DFT results

[PBE+rVV10L] C54 TiGe2(100) slab in Fddd, 7.5 Å film (remark: doubtful: it includes the strain energy of another functional's geometry): E_surf = 1.78 J/m^2
[PBE] NbVO5(010) slab in Cm, 7.4 Å film (remark: doubtful: it includes the strain energy of another functional's geometry): E_surf = 0.36 J/m^2
[PBEsol] PbGeCSi(11-20) slab in P3m1, 7.6 Å film: E_surf = 0.81 J/m^2
[revTPSS] B3As2Sb(11-20) slab in P3m1, 3.5 Å film (remark: doubtful: it includes the strain energy of another functional's geometry): E_surf = 0.94 J/m^2
[PBE] Pb3Sn(0001) slab in P63/mmc, 14.1 Å film (remark: doubtful: it includes the strain energy of another functional's geometry): E_surf = 0.31 J/m^2
[PBE] Co2FeAl(110) slab in P4/mmm, 6.1 Å film: E_surf = 2.17 J/m^2
[r2SCAN] AuGaPAs(11-20) slab in R3m, 7.8 Å film (remark: doubtful: it includes the strain energy of another functional's geometry): E_surf = 0.47 J/m^2
[PBEsol] Na3Cu2F5(110) slab in I4/mmm, 4.8 Å film: E_surf = 0.09 J/m^2
[PET-OMat-S (machine-learned potential)] PtPdSi2(100) slab in Pmn21, 7.1 Å film: E_surf = 1.31 J/m^2
[PET-OMat-S (machine-learned potential)] dhcp Co in P63/mmc, (0001) surface, 6.0 Å film: E_surf = 2.15 J/m^2 [measured: Co (Fm-3m): mean surface energy = 2.282 J/m² (high temperature, near melting point)]
[PBEsol+D3(BJ)] epsilon-Cu3Sn in Pmmn, (100) surface, 4.3 Å film (remark: doubtful: it includes the strain energy of another functional's geometry): E_surf = 1.80 J/m^2
[PBEsol] SrSnP(100) slab in P4/nmm, 10.8 Å film: E_surf = 0.74 J/m^2
[PBEsol] InGa2As3(100) slab in Imm2, 6.1 Å film: E_surf = 0.66 J/m^2
[PET-OMat-S (machine-learned potential)] Pb3S2Se(11-20) slab in P-3m1, 6.3 Å film: E_surf = 0.53 J/m^2
[RPBE] ordered ZnS0.75Te0.25(11-20) slab in P3m1, 9.8 Å film (remark: doubtful: it includes the strain energy of another functional's geometry): E_surf = 0.17 J/m^2
[RPBE] Ni2GeSi in Pmn21, (100) surface, 3.4 Å film (remark: doubtful: it includes the strain energy of another functional's geometry): E_surf = 1.31 J/m^2
[PET-OMAD-S (machine-learned potential)] h-MgO(11-20) slab in P63/mmc, 7.0 Å film: E_surf = 1.27 J/m^2 [measured: MgO (Fm-3m): mean surface energy = 1 J/m² (298 K, in vacuum)]
[PW91] antifluorite Li2S in Fm-3m, (111) surface, 9.9 Å film (remark: doubtful: it includes the strain energy of another functional's geometry): E_surf = 0.34 J/m^2
[LDA] rutile SnO2 in P42/mnm, (100) surface, 4.8 Å film (remark: doubtful: it includes the strain energy of another functional's geometry): E_surf = 1.57 J/m^2
[vdW-DF2] ordered MnS0.5Se0.5(11-20) slab in P3m1, 6.0 Å film (remark: not the ground state; doubtful: it includes the strain energy of another functional's geometry): E_surf = 0.63 J/m^2
[PW91] rock-salt TiC in Fm-3m, (001) surface, 12.9 Å film (remark: doubtful: it includes the strain energy of another functional's geometry): E_surf = 1.58 J/m^2 [measured: TiC (Fm-3m): mean surface energy = 1.19 J/m² (face)]
[r2SCAN] GaAlSb2 in Cm, (010) surface, 5.6 Å film (remark: doubtful: it includes the strain energy of another functional's geometry): E_surf = 0.22 J/m^2
[PBEsol] NaCl-type AlAs(001) slab, 13.1 Å film: E_surf = 0.53 J/m^2
[EAM (force field)] CoAg(11-20) slab in P-6m2, 6.7 Å film: E_surf = 1.29 J/m^2